Simulation summary

Hf2S2SeTe [Pm]
functional: rev-vdW-DF2
volume: 24.9 Å³ per atom

WNbTaHfSi2 [Cm]
functional: r²SCAN
volume: 16.2 Å³ per atom

ordered Ta0.4Nb0.6 [Fmmm]
functional: r²SCAN
volume: 18.0 Å³ per atom

GaZr2C [R3m]
functional: PET-OMat-S (machine-learned potential)
volume: 17.2 Å³ per atom